DFT results

- Ti solute at the fcc Ir Σ3 (111)[1-10] STGB (coherent twin), 1.3 at/nm² of solute: RPBE (remark: the same calculation in r2SCAN missed its lab check) segregation energy at the most stable site, relative to the most stable site in bulk Ir (negative = bound) -0.12 eV